We ran PET-OMat-S (machine-learned potential) on GaZnTi2 (#123) (+2.4% (001) biaxial strain) and found that its energy difference ΔE with respect to the unstrained lattice is 4.153 meV per atom and its mean biaxial stress (tension positive) is 2.041 GPa.